Compound, Space group, Functional, E_onset (α = 10 μm⁻¹) [eV], Reflectance R at λ = 589 nm [%], Optical constant n at 589 nm, Imaginary refractive index (589 nm), Optical constant n at 193 nm, Imaginary refractive index (193 nm)
GeH4, C2/c, RS-DDH, 4.657, 11.34, 2.015, 0.000, 1.932, 1.256